diamond cubic Si (Fd-3m), interstitial Ti, charge +2, spin 1, about C3v symmetry, nucleus: Si with 4 Si at 2.34 to 2.47 Å and 1 Ti at 2.48 Å, 2.48 Å from the atom with the most spin, mean of 3 alike by PBEsol on HSE06 geometries => ∫(ρ↑ − ρ↓) dV over the atom's Voronoi cell 0.041 electrons
4H-SiC, fluorine–phosphorus complex (F<sub>C</sub>–P<sub>Si</sub>), 4H polytype, charge +1, spin 1/2, on the hexagonal site of Si and the quasi-cubic site of C, about C1 symmetry, nucleus: Si with 3 C at 1.86 to 1.88 Å, with the most spin by DD-PBE0 on HSE06 geometries => ∫(ρ↑ − ρ↓) dV over the atom's Voronoi cell 0.410 electrons
α-quartz SiO<sub>2</sub> (P3<sub>2</sub>21), nitrogen–nitrogen complex (N<sub>O</sub>–N<sub>O</sub>), charge +1, spin 1/2, about C1 symmetry, nucleus: Si with 3 O at 1.59 to 1.62 Å and 1 N at 1.87 Å, 1.87 Å from the atom with the most spin by DD-PBE0 on HSE06 geometries => ∫(ρ↑ − ρ↓) dV over the atom's Voronoi cell 0.006 electrons
monoclinic HfO2 (P21/c), interstitial B, charge 0, spin 1/2, about C1 symmetry, nucleus: Hf with 7 O at 2.10 to 2.21 Å and 1 B at 2.36 Å, 2.36 Å from the atom with the most spin by r²SCAN on HSE06 geometries (remark: this charge is never the stable one) => ∫(ρ↑ − ρ↓) dV over the atom's Voronoi cell 0.210 electrons
beta-Si<sub>3</sub>N<sub>4</sub>, vacancy–oxygen complex (V<sub>Si</sub>–O<sub>i</sub>), charge +3, spin 1/2, about C1 symmetry, nucleus: Si with 4 N at 1.71 to 1.77 Å, 2.68 Å from the atom with the most spin by PBEsol on HSE06 geometries => ∫(ρ↑ − ρ↓) dV over the atom's Voronoi cell 0.019 electrons
rutile SnO<sub>2</sub> (P4<sub>2</sub>/mnm), magnesium replacing tin (Mg<sub>Sn</sub>), charge +1, spin 3/2, about Cs symmetry, nucleus: Sn with 6 O at 2.00 to 2.18 Å, 2.18 Å from the atom with the most spin, mean of 2 alike by r²SCAN on HSE06 geometries (remark: a lower, rearranged state exists; the ground state is unsure) => ∫(ρ↑ − ρ↓) dV over the atom's Voronoi cell -0.008 electrons
sinoite (Si<sub>2</sub>N<sub>2</sub>O), iron replacing silicon (Fe<sub>Si</sub>), charge 0, spin 2, about C1 symmetry, nucleus: Si with 1 O at 1.62 Å and 3 N at 1.70 to 1.73 Å, 3.11 Å from the atom with the most spin by PBEsol on HSE06 geometries => ∫(ρ↑ − ρ↓) dV over the atom's Voronoi cell 0.022 electrons
wurtzite ZnO (P63mc), N on O's site next to a vacancy of Zn, charge 0, spin 1/2, about C1 symmetry, nucleus: Zn with 3 O at 1.96 to 2.02 Å and 1 N at 1.99 Å, 1.99 Å from the atom with the most spin by DD-PBE0 on HSE06 geometries (remark: this charge is never the stable one) => ∫(ρ↑ − ρ↓) dV over the atom's Voronoi cell 0.009 electrons
monoclinic ZrO<sub>2</sub>, iron replacing zirconium (Fe<sub>Zr</sub>), charge +1, spin 5/2, about C1 symmetry, nucleus: Zr with 7 O at 2.04 to 2.29 Å, 3.15 Å from the atom with the most spin by r²SCAN on HSE06 geometries => ∫(ρ↑ − ρ↓) dV over the atom's Voronoi cell 0.000 electrons
hexagonal La<sub>2</sub>O<sub>3</sub> (P-3m1), carbon replacing lanthanum (C<sub>La</sub>), charge +3, spin 1, about C1 symmetry, nucleus: La with 7 O at 2.32 to 2.70 Å, 2.7 Å from the atom with the most spin by PBEsol on HSE06 geometries (remark: a lower, rearranged state exists; not fully relaxed) => ∫(ρ↑ − ρ↓) dV over the atom's Voronoi cell 0.010 electrons
alpha-Al<sub>2</sub>O<sub>3</sub>, carbon in an interstitial position (C<sub>i</sub>), charge +3, spin 1/2, about C1 symmetry, nucleus: C with 3 O at 1.36 to 1.38 Å and 1 Al at 2.24 Å, part of the defect and with the most spin by r²SCAN on HSE06 geometries (remark: a lower, rearranged state exists) => ∫(ρ↑ − ρ↓) dV over the atom's Voronoi cell 0.655 electrons
zircon-type HfSiO<sub>4</sub>, hydrogen in an interstitial position (H<sub>i</sub>), charge 0, spin 1/2, about C2 symmetry, nucleus: Hf with 8 O at 2.11 to 2.26 Å, 4.14 Å from the atom with the most spin, mean of 2 alike by PBEsol on HSE06 geometries (remark: this charge is never the stable one) => ∫(ρ↑ − ρ↓) dV over the atom's Voronoi cell 0.009 electrons